First-principles data

CCSD(T)//ωB97X-D3(BJ) run on gas-phase dissociative electron attachment e⁻ + GeMe2(tBu) → GeMe(tBu)⁻ + CH3 (remark: not checked against measurements) finished: thermochemical threshold energy at 0 K = 1.40 eV
CCSD(T)//ωB97X-D3(BJ) run on gas-phase dissociative electron attachment e⁻ + La(OH)(OEt)2 → La(OH)(OEt) + OEt⁻ (remark: not checked against measurements) finished: thermochemical threshold energy at 0 K = 3.02 eV
r2SCAN-D4//ωB97X-D3(BJ) run on gas-phase ion-pair formation e⁻ + Hf(vinyl)(NMe2)3 → Hf(vinyl)(NMe2)2⁺ + NMe2⁻ + e⁻ (remark: not checked against measurements) finished: thermochemical threshold energy at 0 K = 8.95 eV
CCSD(T)//ωB97X-D3(BJ) run on electron-induced dipolar dissociation of gaseous TaCl4(OH) into TaCl4⁺ and OH⁻ (remark: not checked against measurements) finished: thermochemical threshold energy at 0 K = 9.74 eV
r2SCAN-D4//ωB97X-D3(BJ) run on the gas-phase dissociative ionization e⁻ + ScCp2H → ScCp2 + H⁺ + 2 e⁻ (remark: not checked against measurements) finished: thermochemical threshold energy at 0 K = 16.42 eV
ωB97M-V//ωB97X-D3(BJ) run on gas-phase dissociative ionization e⁻ + GaMe3(thf) → GaMe2(thf) + CH3⁺ + 2 e⁻, thf: tetrahydrofuran (remark: not checked against measurements) finished: thermochemical threshold energy at 0 K = 13.14 eV
ωB97M-V//ωB97X-D3(BJ) run on ionizing electron–LaCl3(CO) collision producing LaCl3 + CO⁺ + 2e in the gas phase (remark: not checked against measurements) finished: thermochemical threshold energy at 0 K = 14.68 eV
B2GP-PLYP-D3(BJ)//ωB97X-D3(BJ) run on gas-phase dissociative electron attachment e⁻ + Fe(CO)4(NCMe) → Fe(CO)3(NCMe)⁻ (rearranged) + CO, NCMe: acetonitrile (remark: not checked against measurements; the double hybrid and the other functionals disagree; spin-contaminated) finished: thermochemical threshold energy at 0 K = 1.72 eV
r2SCAN-D4//ωB97X-D3(BJ) run on the gas-phase dissociative electron attachment e⁻ + Mn(SiH3)(CO)5 → Mn(CO)5⁻ + SiH3 (remark: not checked against measurements; the double hybrid and the other functionals disagree) finished: thermochemical threshold energy at 0 K = -0.28 eV
B2GP-PLYP-D3(BJ)//ωB97X-D3(BJ) run on gas-phase dissociative electron attachment e⁻ + YCl2(OtBu) → YCl2 + OtBu⁻ (remark: not checked against measurements) finished: thermochemical threshold energy at 0 K = 3.38 eV
PBE0-D3(BJ)//ωB97X-D3(BJ) run on gas-phase dissociative electron attachment e⁻ + Ni(OH)(dmap) → Ni(OH)⁻ + dmap, dmap: 1-dimethylamino-2-propoxo (remark: not checked against measurements; a ground state's spin is unsure) finished: thermochemical threshold energy at 0 K = 3.24 eV
B2GP-PLYP-D3(BJ)//ωB97X-D3(BJ) run on gas-phase dissociative electron attachment e⁻ + Hf(iPr)(NMe2)3 → Hf(iPr)(NMe2)2 + NMe2⁻ (remark: not checked against measurements) finished: thermochemical threshold energy at 0 K = 3.90 eV
ωB97M-V//ωB97X-D3(BJ) run on gas-phase dissociative ionization e⁻ + Mo(CO)5(SMe2) → Mo(CO)5 + Me2S⁺ + 2 e⁻ (remark: not checked against measurements) finished: thermochemical threshold energy at 0 K = 9.89 eV
B2GP-PLYP-D3(BJ)//ωB97X-D3(BJ) run on polar dissociation of an isolated Mn(CF3)(CO)5 molecule to Mn(CF3)(CO)4⁻ and CO⁺ by electron impact (remark: not checked against measurements) finished: thermochemical threshold energy at 0 K = 12.75 eV
B2GP-PLYP-D3(BJ)//ωB97X-D3(BJ) run on gas-phase dissociative electron attachment e⁻ + Mn(iPr-amd)2 → Mn(iPr-amd) + iPr-amd⁻, iPr-amd: N,N'-diisopropylacetamidinato (remark: not checked against measurements) finished: thermochemical threshold energy at 0 K = 2.27 eV
CCSD(T)//ωB97X-D3(BJ) run on gas-phase dissociative electron attachment e⁻ + GeMe3(OSiH3) → GeMe3 + SiH3O⁻ (remark: not checked against measurements) finished: thermochemical threshold energy at 0 K = 1.69 eV